{"formula": "migration of B along a Σ3 [1-10](111) symmetric tilt grain boundary in fcc-Ir", "xc": "RPBE", "remark": "the same calculation in r2SCAN missed its lab check", "energy difference between substitutional B and the most stable state of B there [eV]": 0.55, "energy of interstitial B above the most favourable B configuration there [eV]": 0.00}